Computed values

1. Hg2SeTe (space group Pmc21), (110) surface, 7.8 Å film: r²SCAN+rVV10 theoretical min. direct gap 0.845 eV
2. Si3Ge2Sn (space group P3m1), (11-20) surface, 4.0 Å film, hydrogen-capped: PBE (remark: doubtful: it includes the strain energy of another functional's geometry) γ (relative to bulk and molecular H2) 0.198 J m⁻²
3. Br2Cs3I2Rb (space group R-3m): PBE directionally averaged hole effective mass (harmonic mean) 1.903 m₀
4. Li4SSe3 (space group P3m1): r2SCAN density 3.318 g/cc, average nearest-neighbor distance 2.520 angstrom, a 4.130 angstrom, unit-cell edge length c 10.05 angstrom, mean nearest-neighbor distance dNN(S) 2.293 angstrom, mean nearest-neighbor distance dNN(Se) 2.383 angstrom
5. InSb, (100) film, about 12 Å thick, with P for the outermost Sb: LDA DOS within ~0.2 eV of EF 0.508 states/eV per atom
6. BaCd2P2 (space group P-3m1), (11-20) slab, 6.7 Å thick: HSE06@PBE ionization potential (IP) 4.20 eV
7. In2PSb (space group R3m), S replacing P (S_P), 1 out of 7: PET-OMAD-S (machine-learned potential) substitutional energy -0.52 eV
8. Al2LuO9Y3 (space group P31m): RPBE directionally averaged hole effective mass (harmonic mean) 1.562 m₀
9. NaO2Y (space group R-3m), (11-20) slab, 5.1 Å thick: PBE ionization potential (IP) 3.84 eV
10. MoN2Zr (space group P-6m2): rev-vdW-DF2 DOS within ~0.4 eV of EF 0.286 states/eV per atom
11. Rb2WO4 (space group P-1): PBEsol a 6.268 angstrom, unit cell dimension b 7.128 angstrom, unit-cell edge length c 7.843 angstrom
12. CdMgSTe (space group P3m1), (11-20) slab, 4.3 Å thick: PBEsol theoretical min. direct gap 2.733 eV
13. Hf2SiGeO8 (space group Immm): PBE average nearest-neighbor distance around Si (CN = 6) 1.851 angstrom
14. SnPbSi6C4Ge4 (space group Pm): RPBE DOS within ~0.4 eV of EF 0.276 states/eV per atom
15. MnSnO3 (space group R3c): PBEsol (remark: not the ground state) magnetic moment 0.99 μ_B/atom
16. SnGeO4 (space group Cmmm): HSE03 theoretical band gap 2.51 eV
17. BiSn (space group I-4m2), (100) slab, 12.4 Å thick: LDA theoretical band gap 0.00 eV
18. Ge2STe (space group Cm), (010) slab, 8.1 Å thick: HSE06@PBE theoretical min. direct gap 1.598 eV
19. PbCdTe2 (space group R-3m), neutral Cd-on-Te antisite, 28-atom cell: PBE DOS within ~0.4 eV of EF 0.249 states/eV per atom
20. GeO6Si2 (space group C222): LDA (remark: doubtful: the cell and its end members may not have kept one structure) mixing energy relative to SiO2 and GeO2 in the P6222 structure 2.734 meV atom⁻¹
21. m-HfO2, (001) slab, 10.3 Å thick: HSE03 theoretical band gap 4.93 eV; vs observed: bulk HfO2 (monoclinic, P21/c): band gap = 5.7 eV
22. LiNaO4Ti2 (space group C2/m), (010) slab, 5.8 Å thick: PBEsol surface energy per unit area 1.46 J m⁻²
23. HfSSe (space group C2/m), sheet, 1 layer: HSE06@PBE theoretical band gap 1.39 eV
24. Br2ClPY2 (space group P4/mmm): MACE-MPA-0 (machine-learned potential) ΔHf -1.70 eV/atom